DFT results

According to MACE-MPA-0 (machine-learned potential), BaSrNb2O6 (space group Fm-3m, no. 225) has an elastic-constant Debye temperature TD of 479.6 K.
According to HSE, Zr3WSi2 (space group Fmm2) has an elastic-constant Debye temperature TD of 484.9 K.
According to GGA-PBEsol, InScAl6N8 (space group P3m1, no. 156) has an elastic-constant Debye temperature TD of 666.6 K.
At the r²SCAN level, IrPd (space group P-6m2) shows an elastic-constant Debye temperature TD of 294.3 K.
According to GGA-PBEsol, BaSrICl3 (space group R3m, no. 160) has an elastic-constant Debye temperature TD of 169.1 K.
According to r²SCAN, MgCd4Te5 (space group I-4) has an elastic-constant Debye temperature TD of 166.0 K.
According to HSE, ScAgS2 (space group P3m1, no. 156) has an elastic-constant Debye temperature TD of 284.0 K.
At the HSE level, Ta5Nb (space group Cmmm) shows an elastic-constant Debye temperature TD of 251.8 K.